Computed values

Ni$_{7}$O$_{10}$ (P2/m, no. 10) (temperature: 300) was studied in r2SCAN+U (remark: without scattering by spins), where its lattice thermal conductivity in its best direction at 300 K by the Boltzmann equation in r2SCAN+U equals 32.24 W/(m K), its mean lattice thermal conductivity with one isotope of each element at 300 K by the Boltzmann equation in r2SCAN+U equals 18.29 W/(m K), its lattice thermal conductivity along a at 300 K by the Boltzmann equation in r2SCAN+U equals 10.33 W/(m K), its lattice thermal conductivity along b at 300 K by the Boltzmann equation in r2SCAN+U equals 32.24 W/(m K) and its lattice thermal conductivity along c at 300 K by the Boltzmann equation in r2SCAN+U equals 9.35 W/(m K).

Tm2HfN3 (Immm) was studied in DFT-r2SCAN, where its formation energy equals -2.09 eV per atom.

CuBe$_{30}$BSe$_{32}$ (P$\bar{4}$2m, no. 111) was studied in DFT-HSE06, where its formation energy equals -0.89 eV per atom.

Rb$_{3}$K$_{3}$BaHfNb$_{6}$O$_{21}$ (P1, no. 1) was studied in DFT-r2SCAN, where its shear modulus equals 49 GPa and its Young's modulus equals 130 GPa.

Zn$_{3}$CoS$_{4}$ (P$\bar{4}$3m, no. 215) was studied in DFT-HSE06, where its calculated band gap equals 3.11 eV.

Within DFT-r2SCAN, Ca$_{2}$Zn$_{17}$ (R$\bar{3}$m, no. 166) is found to have a density of 6.60 g/cm³, an energy above competing phases of 14 meV/atom, a cohesive energy of 1.73 eV/atom and a states at Fermi level of 0.30 per eV per atom.

Zn$_{2}$SiTe$_{4}$ (I$\bar{4}$, no. 82) was studied in Meep, on r2SCAN with the gap of HSE06, where its wire-grid extinction ratio at 248 nm equals 38.1 dB and its wire-grid transmittance at 248 nm equals 43 %.

The (101) surface of stannite Cu2HgSiTe4 (I-42m) was studied in r2SCAN+rVV10, where its surface energy equals 0.49 J/m².

Within Boltzmann equation in r2SCAN+U, MnAlAsO$_{6}$ (P312, no. 149) (temperature: 300) (remark: without scattering by spins) is found to have a mean lattice thermal conductivity in r2SCAN+U at 300 K of 21.4 W/(m K), a lattice thermal conductivity in its worst direction at 300 K by the Boltzmann equation in r2SCAN+U of 16.74 W/(m K) and a ratio of the best direction's lattice thermal conductivity to the worst's at 300 K by the Boltzmann equation in r2SCAN+U of 1.42.

K2MgSiO4 (Pca21) (temperature: 300) was studied in Boltzmann equation in r2SCAN+rVV10, where its mean width of the phonons, as a share of their frequency, at 300 K by the Boltzmann equation in r2SCAN equals 9.60 %.

ZrSnTe$_{3}$ (P2$_{1}$/m, no. 11) was studied in DFT-HSE06, where its volume equals 35.5 Å³ per atom.

Within G0W0@r2SCAN, Ag$_{3}$Au$_{2}$ (I4/mmm, no. 139) is found to have a lifetime of electrons at 2 eV by G0W0 of 14.2 fs, an inelastic mean free path of electrons at 2 eV by G0W0 of 21.1 nm, an inelastic mean free path of electrons at 5 eV by G0W0 of 4.3 nm, a lifetime of holes at 2 eV by G0W0 of 21.2 fs and an inelastic mean free path of holes at 2 eV by G0W0 of 14.3 nm.